Simulation summary

formula, symmetry, method, result, expt.
NbI3Cl, No. 12, r2SCAN+rVV10, calculated least direct gap 0.29 eV, -
NbCsOBr4, No. 5, DFT-HSE06, calculated least direct gap 3.16 eV; density 3.76 g/cm³; energy above competing phases 10 meV/atom, -
defect chalcopyrite CdIn2Te4, I-4, DFT-HSE06, calculated least direct gap 1.67 eV; calculated band gap with spin-orbit coupling 1.36 eV, "smallest direct gap 1.25 eV, band gap 1.15 eV (293 K, indirect, unpolarized, optical absorption)"
Hg3ZnSe4, P-43m, HSEsol, calculated least direct gap 0.33 eV; calculated band gap with spin-orbit coupling 0.20 eV; density 7.64 g/cm³; energy above competing phases 10 meV/atom, -